Computed values

| compound | space group | method | remark | mixing energy relative to SiO2 and GeO2 in the P6422 structure [meV/atom] |
|---|---|---|---|---|
| Si2GeO6 | C222 | DFT-r2SCAN | doubtful: the cell and its end members may not have kept one structure | 3.121 |